Simulation summary

* Hf2Ti2N4SO in Amm2: HSE frequency of the highest optical mode at Γ in the computed cell 861.5 cm^-1
* MgGeZn2SO3 in Pmm2: r²SCAN frequency of the highest optical mode at Γ in the computed cell 644.4 cm^-1
* MoWOF8 in Cm: r2SCAN+rVV10 (remark: doubtful: the cells may be in different spin or electronic states, so their differences needn't come from the stated change) frequency of the highest optical mode at Γ in the computed cell 845.7 cm^-1, E_mix (ref. W2OF8 and Mo2OF8, both C2/m) -48.34 meV atom⁻¹
* WZ aluminum arsenide: GGA-PBEsol frequency of the highest optical mode at Γ in the computed cell 357.1 cm^-1
* Cu7AgO4 in C2/m: GGA-PBEsol frequency of the highest optical mode at Γ in the computed cell 689.6 cm^-1
* B-V2O5 in C2/c: GGA-PBEsol frequency of the highest optical mode at Γ in the computed cell 944.0 cm^-1
* CaN6 in Fddd: SevenNet-l3i5 (machine-learned potential) frequency of the highest optical mode at Γ in the computed cell 2229 cm^-1
* Sr6Bi3I2Br in C2/m: HSE frequency of the highest optical mode at Γ in the computed cell 132.9 cm^-1, E_mix (ref. Sr2BiI and Sr2BiBr, both R-3m) 3.538 meV atom⁻¹
* SrMg2BiSb in Cmcm: PET-OMAD-S (machine-learned potential) frequency of the highest optical mode at Γ in the computed cell 290.4 cm^-1
* NaAgC2 in P-6m2: PET-OMat-S+D3(BJ) (machine-learned potential) frequency of the highest optical mode at Γ in the computed cell 1978 cm^-1
* RbTl2CO3F in P21/m: r²SCAN frequency of the highest optical mode at Γ in the computed cell 1417 cm^-1
* GeO (germanium(II) oxide) in P213: r²SCAN frequency of the highest optical mode at Γ in the computed cell 464.2 cm^-1
* LaYNb2O8 in I-4: GGA-PBEsol frequency of the highest optical mode at Γ in the computed cell 790.8 cm^-1
* ZnGa2SiAs3P in Cm: HSE frequency of the highest optical mode at Γ in the computed cell 453.9 cm^-1, E_mix (ref. ZnGa2SiAs4 and ZnGa2SiP4, both I-42m) 3.970 meV atom⁻¹
* MgScMn2Al in I-4m2: PET-OMat-S (machine-learned potential) frequency of the highest optical mode at Γ in the computed cell 367.5 cm^-1
* Pt4AsP6N in P1: r²SCAN frequency of the highest optical mode at Γ in the computed cell 690.6 cm^-1, E_mix (ref. Pt2P3N and Pt2AsP3, both P21) 40.96 meV atom⁻¹